Formula & Symmetry & Case & Theory & Remark & Result \\
\hline
TaZn₂Ag₃O₆ & C2/m & (131̄) facet & r²SCAN & - & surface energy 0.7 J/m² \\
Sn₇Sr₈AsO₂₄ & P1 & (011) facet & r²SCAN & - & surface energy 1.3 J/m² \\
CoScGe & P6̄2m & - & r²SCAN & the magnetic order is undecided & magnetisation 0.00 T; size of the spin polarisation at Fermi level 0.00 %; lead of parallel spins over the best other order -36 meV per magnetic atom \\
SiB₂S & I4̄2d & (100) facet & r²SCAN & - & ionization energy 5.1 eV \\
HfK₂Te₃ & C2/m & - & r²SCAN+rVV10 & - & density 5.15 g/cm³; energy above competing phases -31 meV/atom; cohesive energy 3.85 eV/atom \\
AlZr₂Sc & I4/mmm & - & r²SCAN & - & shear modulus 46 GPa; Young's modulus 116 GPa \\
InPb₂Te₂Br & Cmcm & - & HSE06 & - & calculated least direct gap 0.52 eV \\
Mg₄₅ScNd₁₂ & R3m & - & r²SCAN & - & formation energy -0.1 eV per atom \\